Crystal & Symmetry & Method & Remark & Result & experiment \\
\hline
HfTaIn4 & P4/mmm & MACE-MPA-0 (machine-learned potential) & - & modulus of rigidity (Hill average) 29.27 GPa; aggregate Young's modulus Y (VRH) 79.36 GPa; stiffness matrix element C11 105.0 GPa; stiffness matrix element C12 82.63 GPa; stiffness matrix element C13 61.67 GPa; stiffness matrix element C33 229.2 GPa & - \\
LuIn2AuO6 & P-1 & MACE-MPA-0 (machine-learned potential) & - & modulus of rigidity (Hill average) 46.56 GPa; aggregate Young's modulus Y (VRH) 125.9 GPa; ν (Hill average) 0.352; longitudinal sound velocity vl (polycrystalline) 4.781 km/s; polycrystalline transverse sound velocity 2.286 km/s; θD from elastic constants 325.5 K & - \\
Zr2V3Ir & R-3m & SevenNet-l3i5 (machine-learned potential) & - & modulus of rigidity (Hill average) 17.29 GPa; aggregate Young's modulus Y (VRH) 50.31 GPa; stiffness matrix element C11 193.3 GPa; stiffness matrix element C12 170.2 GPa; stiffness matrix element C13 174.6 GPa; stiffness matrix element C33 259.2 GPa & - \\
TiMo3 & Fm-3m & PET-OMAD-S (machine-learned potential) & - & modulus of rigidity (Hill average) 59.05 GPa; aggregate Young's modulus Y (VRH) 162.3 GPa; stiffness matrix element C11 334.9 GPa; stiffness matrix element C12 155.3 GPa; stiffness matrix element C44 44.35 GPa; ν (Hill average) 0.374 & - \\
Cd2Zn2SeTe3 & R3m & Stillinger-Weber (force field) & - & modulus of rigidity (Hill average) 22.19 GPa; aggregate Young's modulus Y (VRH) 57.94 GPa; stiffness matrix element C11 83.55 GPa; stiffness matrix element C12 35.43 GPa; stiffness matrix element C13 31.93 GPa; stiffness matrix element C33 81.71 GPa & - \\
Mg2HgZnS4 & R3m & PET-MAD-S 1.6+D3(BJ) (machine-learned potential) & - & modulus of rigidity (Hill average) 19.20 GPa; aggregate Young's modulus Y (VRH) 52.25 GPa; stiffness matrix element C11 92.17 GPa; stiffness matrix element C12 47.17 GPa; stiffness matrix element C13 44.58 GPa; stiffness matrix element C33 108.0 GPa & - \\
Ba2Mg3Zn & R-3m & SevenNet-0 (machine-learned potential) & - & modulus of rigidity (Hill average) 9.42 GPa; aggregate Young's modulus Y (VRH) 24.61 GPa; stiffness matrix element C11 35.32 GPa; stiffness matrix element C12 15.47 GPa; stiffness matrix element C13 15.43 GPa; stiffness matrix element C33 27.95 GPa & - \\
Ca6ZrO8 & Fm-3m & PET-OMat-S (machine-learned potential) & - & modulus of rigidity (Hill average) 62.32 GPa; aggregate Young's modulus Y (VRH) 153.1 GPa; stiffness matrix element C11 172.9 GPa; stiffness matrix element C12 54.18 GPa; stiffness matrix element C44 64.39 GPa; ν (Hill average) 0.228 & - \\
MgAgAlTe3 & Cm & PET-OMat-S (machine-learned potential) & - & modulus of rigidity (Hill average) 14.02 GPa; aggregate Young's modulus Y (VRH) 37.48 GPa; ν (Hill average) 0.336; longitudinal sound velocity vl (polycrystalline) 3.512 km/s; polycrystalline transverse sound velocity 1.745 km/s; θD from elastic constants 182.6 K & - \\
HfIrAgSn & I-4m2 & PET-OMAD-S (machine-learned potential) & doubtful: it relaxed to a cell whose proportions differ from the given one's by over 8% & modulus of rigidity (Hill average) 23.91 GPa; aggregate Young's modulus Y (VRH) 68.40 GPa; stiffness matrix element C11 229.6 GPa; stiffness matrix element C12 100.0 GPa; stiffness matrix element C13 162.3 GPa; stiffness matrix element C33 168.2 GPa & - \\
reidite (ZrSiO4) & - & PET-OMAD-S (machine-learned potential) & - & modulus of rigidity (Hill average) 106.8 GPa; aggregate Young's modulus Y (VRH) 278.2 GPa; stiffness matrix element C11 427.6 GPa; stiffness matrix element C12 187.0 GPa; stiffness matrix element C13 147.9 GPa; stiffness matrix element C33 326.2 GPa & ZrSiO4 (phase not stated): shear modulus = 109 GPa (isotropic average); ZrSiO4 (zircon, I41/amd): Young's modulus = 210 GPa \\
GaIn4P2As3 & Imm2 & PET-MAD-S 1.6 (machine-learned potential) & - & modulus of rigidity (Hill average) 30.07 GPa; aggregate Young's modulus Y (VRH) 77.43 GPa; ν (Hill average) 0.287; Vickers hardness predicted by an empirical model 4.541 GPa; longitudinal sound velocity vl (polycrystalline) 4.411 km/s; polycrystalline transverse sound velocity 2.410 km/s & - \\
GaAlTe2 & P-6m2 & LDA & - & modulus of rigidity (Hill average) 17.20 GPa; aggregate Young's modulus Y (VRH) 42.56 GPa; stiffness matrix element C11 76.96 GPa; stiffness matrix element C12 21.91 GPa; stiffness matrix element C13 11.18 GPa & - \\
Mg2HfZn6 & P6/mmm & SevenNet-l3i5 (machine-learned potential) & - & modulus of rigidity (Hill average) 19.82 GPa; aggregate Young's modulus Y (VRH) 54.19 GPa; stiffness matrix element C11 109.3 GPa; stiffness matrix element C12 64.64 GPa; stiffness matrix element C13 46.18 GPa; stiffness matrix element C33 87.22 GPa & - \\
Lu2Mn3NiSi4 & C222 & r2SCAN & doubtful & modulus of rigidity (Hill average) 76.37 GPa; aggregate Young's modulus Y (VRH) 190.9 GPa; ν (Hill average) 0.250; longitudinal sound velocity vl (polycrystalline) 5.513 km/s; polycrystalline transverse sound velocity 3.183 km/s; θD from elastic constants 425.6 K & - \\
Ba2LaHfO6 & C2/m & MACE-MPA-0 (machine-learned potential) & - & modulus of rigidity (Hill average) 31.44 GPa; aggregate Young's modulus Y (VRH) 85.21 GPa; ν (Hill average) 0.355; longitudinal sound velocity vl (polycrystalline) 4.572 km/s; polycrystalline transverse sound velocity 2.168 km/s; θD from elastic constants 282.0 K & - \\
Fe6BSi2 & P-62m & MACE-MPA-0 (machine-learned potential) & - & modulus of rigidity (Hill average) 81.97 GPa; aggregate Young's modulus Y (VRH) 214.7 GPa; stiffness matrix element C11 285.4 GPa; stiffness matrix element C12 139.4 GPa; stiffness matrix element C13 154.8 GPa; stiffness matrix element C33 228.9 GPa & - \\
Cr3Si-type Mo3Al & - & PET-OMAD-S (machine-learned potential) & - & modulus of rigidity (Hill average) 133.3 GPa; aggregate Young's modulus Y (VRH) 334.5 GPa; stiffness matrix element C11 454.6 GPa; stiffness matrix element C12 113.6 GPa; stiffness matrix element C44 113.0 GPa; maximum zone-centre phonon frequency ω_max of the modelled cell 350.5 cm⁻¹ & - \\
Co3Ni5 & P2/m & PET-OMat-S (machine-learned potential) & - & modulus of rigidity (Hill average) 97.42 GPa; aggregate Young's modulus Y (VRH) 249.3 GPa; ν (Hill average) 0.280; longitudinal sound velocity vl (polycrystalline) 5.934 km/s; polycrystalline transverse sound velocity 3.281 km/s; θD from elastic constants 492.6 K & - \\
BaPd2Sn2 & C2/m & MACE-MPA-0 (machine-learned potential) & - & modulus of rigidity (Hill average) 16.54 GPa; aggregate Young's modulus Y (VRH) 44.79 GPa; ν (Hill average) 0.354; longitudinal sound velocity vl (polycrystalline) 3.131 km/s; polycrystalline transverse sound velocity 1.490 km/s; θD from elastic constants 168.0 K & - \\
TiVC & Pmn21 & PET-OMAD-S (machine-learned potential) & - & modulus of rigidity (Hill average) 96.50 GPa; aggregate Young's modulus Y (VRH) 246.6 GPa; ν (Hill average) 0.278; longitudinal sound velocity vl (polycrystalline) 7.690 km/s; polycrystalline transverse sound velocity 4.265 km/s; θD from elastic constants 625.5 K & - \\
Ti2GaP & R-3m & PET-MAD-S 1.6 (machine-learned potential) & - & modulus of rigidity (Hill average) 46.26 GPa; aggregate Young's modulus Y (VRH) 123.1 GPa; stiffness matrix element C11 193.2 GPa; stiffness matrix element C12 79.87 GPa; stiffness matrix element C13 102.5 GPa; stiffness matrix element C33 140.0 GPa & - \\
CaZrO3 & R-3 & PBEsol & - & modulus of rigidity (Hill average) 60.45 GPa; aggregate Young's modulus Y (VRH) 157.9 GPa; stiffness matrix element C11 261.4 GPa; stiffness matrix element C12 131.2 GPa; stiffness matrix element C13 77.83 GPa & CaZrO3 (Pnma): Young's modulus = 180 GPa (ceramic) \\
V2Al & I4/mmm & PET-MAD-S 1.6 (machine-learned potential) & - & modulus of rigidity (Hill average) 69.08 GPa; aggregate Young's modulus Y (VRH) 178.8 GPa; stiffness matrix element C11 213.7 GPa; stiffness matrix element C12 140.0 GPa; stiffness matrix element C13 98.69 GPa; stiffness matrix element C33 207.4 GPa & - \\
TiRhNiAl & F-43m & MACE-MPA-0 (machine-learned potential) & - & modulus of rigidity (Hill average) 35.91 GPa; aggregate Young's modulus Y (VRH) 100.7 GPa; stiffness matrix element C11 181.0 GPa; stiffness matrix element C12 164.9 GPa; stiffness matrix element C44 85.04 GPa; ν (Hill average) 0.402 & - \\
AlGa3P2AsSb & Pmm2 & GFN1-xTB (tight binding) & - & modulus of rigidity (Hill average) 31.34 GPa; aggregate Young's modulus Y (VRH) 80.90 GPa; maximum zone-centre phonon frequency ω_max of the modelled cell 361.0 cm⁻¹; Ga4P2AsSb–Al4P2AsSb mixing energy (Pmm2 endmembers as reference) -24.33 meV atom⁻¹; ν (Hill average) 0.291; Vickers hardness predicted by an empirical model 4.732 GPa & - \\
CdPbBr6 & R-3 & PBEsol & - & modulus of rigidity (Hill average) 9.42 GPa; aggregate Young's modulus Y (VRH) 24.37 GPa; stiffness matrix element C11 27.63 GPa; stiffness matrix element C12 10.47 GPa; stiffness matrix element C13 16.81 GPa & - \\
NbRu5Si4 & P4/mmm & PBEsol & - & modulus of rigidity (Hill average) 97.19 GPa; aggregate Young's modulus Y (VRH) 260.4 GPa; stiffness matrix element C11 498.2 GPa; stiffness matrix element C12 147.9 GPa; stiffness matrix element C13 177.8 GPa; stiffness matrix element C33 438.7 GPa & - \\
In3AlP2Sb2 & P3m1 & HSE06 & - & modulus of rigidity (Hill average) 28.00 GPa; aggregate Young's modulus Y (VRH) 72.03 GPa; stiffness matrix element C11 93.60 GPa; stiffness matrix element C12 37.79 GPa; stiffness matrix element C13 30.82 GPa; stiffness matrix element C33 120.6 GPa & - \\
TiAg2In & Fm-3m & PET-OMAD-S (machine-learned potential) & - & modulus of rigidity (Hill average) 23.41 GPa; aggregate Young's modulus Y (VRH) 65.51 GPa; stiffness matrix element C11 111.7 GPa; stiffness matrix element C12 107.1 GPa; stiffness matrix element C44 67.36 GPa; ν (Hill average) 0.400 & - \\
MgBi2ZrO6 & R-3 & MACE-MPA-0 (machine-learned potential) & - & modulus of rigidity (Hill average) 51.53 GPa; aggregate Young's modulus Y (VRH) 129.8 GPa; stiffness matrix element C11 181.2 GPa; stiffness matrix element C12 79.36 GPa; stiffness matrix element C13 39.08 GPa; stiffness matrix element C33 145.9 GPa & - \\
Gd3RbTl2S6 & C2/m & PET-OMat-S (machine-learned potential) & - & modulus of rigidity (Hill average) 25.41 GPa; aggregate Young's modulus Y (VRH) 63.68 GPa; maximum zone-centre phonon frequency ω_max of the modelled cell 252.5 cm⁻¹; GdTlS2–GdRbS2 mixing energy (R-3m endmembers as reference) -2.388 meV atom⁻¹; ν (Hill average) 0.253; longitudinal sound velocity vl (polycrystalline) 3.630 km/s & - \\